Formula  Case  Theory  Remark  Initial-state Ga 1s binding-energy shift (relative to its element's mean in the defect-free film) [eV]  Initial-state Ga 1s binding-energy shift (relative to the same atom without the defect) [eV]
amorphous InGaZnO4 of low density (5.53 g/cm³)  Ga atom (bonded to 4 O; 3.30 Å from the defect) at an O vacancy (charge +2; the missing O was bonded to 2 In, 1 Ga and 1 Zn; nearest metals Zn at 2.2 Å, In at 2.5 Å, In at 2.6 Å, Ga at 3.0 Å and Ga at 3.3 Å)  r²SCAN  not checked against measurements; a learned potential made the glass; includes a lasting rearrangement of the glass; without the cell's charged background, about 0.2 eV higher per unit of positive charge; with the core hole its sign may differ  0.32  -0.01